DFT-r2SCAN predicts that a (110) film of MnPtCuAl (about 11 Å thick, with Cd for the outermost Al) has a work function of 4.47 eV.

DFT-r2SCAN predicts that a free-standing 2D crystal of TaGeTe4 (Cmc2_1) (1-layer-thick film) has a work function of 4.50 eV.